NiFe2Hf3 (#123), Pd dopant on a Ni site, 1 in 4 / r2SCAN+rVV10 / density of states N(E) averaged over approximately EF ± 0.4 eV 0.685 states/eV per atom
Y8SbTe4Se3 (#166), S dopant on a Te site (site 1 of 2), 1 in 8 / HISS / density of states N(E) averaged over approximately EF ± 0.4 eV 0.362 states/eV per atom
RhLaBN (#129), Gd dopant on a La site, 1 in 8 / SCAN+rVV10 / density of states N(E) averaged over approximately EF ± 0.4 eV 0.195 states/eV per atom / spin polarization near the Fermi level 0.35 % / net μ_spin per cell 7.041 Bohr magnetons / largest local spin magnetic moment μ_spin 6.870 Bohr magnetons
TiNb2Hf4C7 (#44), N dopant on a C site (site 3 of 7), 1 in 14 / r2SCAN / density of states N(E) averaged over approximately EF ± 0.4 eV 0.236 states/eV per atom
NbRuCu (I4mm), Hf substituting for Nb, 1 in 9 / r2SCAN / density of states N(E) averaged over approximately EF ± 0.4 eV 0.468 states/eV per atom
Cr3Ca2O8 (#12), neutral vacancy on the Ca sublattice, 26-atom cell / r2SCAN+rVV10 (remark: doubtful: the average over energy may be far from the value at the Fermi level itself, and can even change the other way) / density of states N(E) averaged over approximately EF ± 0.4 eV 0.278 states/eV per atom
SnWS2Se2, Te dopant on a Se site (2-fold site) in a sheet, 25% Te / HSE06 / density of states N(E) averaged over approximately EF ± 0.4 eV 0.256 states/eV per atom
IrNi3Y2Ge4 (#115), neutral vacancy on the Ni sublattice (4-fold site), 30-atom cell / HSE06 / density of states N(E) averaged over approximately EF ± 0.4 eV 0.336 states/eV per atom
Ti6Hf2C5 (#8), Mo dopant on a Hf site (4-fold site), 1 in 4 / r2SCAN+SOC / density of states N(E) averaged over approximately EF ± 0.4 eV 0.443 states/eV per atom
ScGe2BiSe5 (#156) / rVV10 / density of states N(E) averaged over approximately EF ± 0.4 eV 0.256 states/eV per atom
NiCo3P4 (#6), neutral vacancy on the P sublattice (next to 4 Co and 2 Ni), 32-atom cell / HSE06 / density of states N(E) averaged over approximately EF ± 0.4 eV 0.300 states/eV per atom
CuWTi2 (#123), neutral vacancy on the W sublattice, 32-atom cell / r2SCAN / density of states N(E) averaged over approximately EF ± 0.4 eV 1.000 states/eV per atom
CaCoO2 (Cmmm) / PBEsol / density of states N(E) averaged over approximately EF ± 0.4 eV 0.864 states/eV per atom / spin polarization near the Fermi level -96.46 % / largest local spin magnetic moment μ_spin 2.132 Bohr magnetons
VWNb2S8 (#25), neutral vanadium antisite on the Nb site (site 2 of 2), 24-atom cell / r2SCAN (remark: doubtful: the cells may be in different spin or electronic states, so their differences needn't come from the stated change) / density of states N(E) averaged over approximately EF ± 0.4 eV 0.312 states/eV per atom / net μ_spin per cell 4.867 Bohr magnetons
Al5In3N7P (#156) / r2SCAN / density of states N(E) averaged over approximately EF ± 0.4 eV 0.128 states/eV per atom
Co5Nb (#216) / r2SCAN / density of states N(E) averaged over approximately EF ± 0.4 eV 1.153 states/eV per atom / spin polarization near the Fermi level -59.18 % / largest local spin magnetic moment μ_spin 1.768 Bohr magnetons
Cu2RhBa (#160), Cs dopant on a Ba site, 1 in 8 / HSE06 / density of states N(E) averaged over approximately EF ± 0.4 eV 0.382 states/eV per atom
Al4HfZr2C6 (R-3m), neutral C vacancy (next to 3 Al and 3 Zr), 52-atom cell / HSEsol / density of states N(E) averaged over approximately EF ± 0.4 eV 0.118 states/eV per atom
BiIn2Ti5 (#139) / r2SCAN / density of states N(E) averaged over approximately EF ± 0.4 eV 0.876 states/eV per atom
IrB (P63/mmc), neutral H interstitial, 32-atom cell / LDA / density of states N(E) averaged over approximately EF ± 0.4 eV 0.191 states/eV per atom
A15 PtV3 (#223), Al dopant on a Pt site, 25% Al / MN12-L / density of states N(E) averaged over approximately EF ± 0.4 eV 0.921 states/eV per atom
Sc3Rh2In3 (P-62m), Sn substituting for In, 1 in 9 / PBEsol / density of states N(E) averaged over approximately EF ± 0.4 eV 0.610 states/eV per atom
WMoRu4Ir2 (Amm2), neutral Ru-on-Ir antisite, 32-atom cell / r2SCAN / density of states N(E) averaged over approximately EF ± 0.4 eV 0.700 states/eV per atom
NbCaSi2O7 (#5), neutral vacancy on the O sublattice (site 1 of 4), 33-atom cell / r2SCAN+SOC / density of states N(E) averaged over approximately EF ± 0.4 eV 0.546 states/eV per atom
ZrNbTiGe2 (Cmmm) / MS1 / density of states N(E) averaged over approximately EF ± 0.4 eV 0.613 states/eV per atom
ScHCl (#166) / vdW-DF3-opt2 / density of states N(E) averaged over approximately EF ± 0.4 eV 0.255 states/eV per atom
Cu2Pd6V (#12) / HSE06 / density of states N(E) averaged over approximately EF ± 0.4 eV 0.501 states/eV per atom
Rh5IrMo2 (#38), neutral Mo antisite on the Rh site (site 2 of 3), 32-atom cell / r2SCAN / density of states N(E) averaged over approximately EF ± 0.4 eV 0.704 states/eV per atom
InNiCu2 (#129) / PBEsol / density of states N(E) averaged over approximately EF ± 0.4 eV 0.425 states/eV per atom
In2Ni6C (#123), N dopant on a C site, 1 in 4 / PBEsol / density of states N(E) averaged over approximately EF ± 0.4 eV 0.673 states/eV per atom
CsCl-type AgLa, In dopant on an Ag site, 1 in 16 / r2SCAN / density of states N(E) averaged over approximately EF ± 0.4 eV 0.983 states/eV per atom
Heusler MnCo2Si (Fm-3m), Zr substituting for Co, 1 in 16 / r2SCAN (remark: doubtful: the average over energy may be far from the value at the Fermi level itself, and can even change the other way) / density of states N(E) averaged over approximately EF ± 0.4 eV 0.286 states/eV per atom / spin polarization near the Fermi level 57.76 %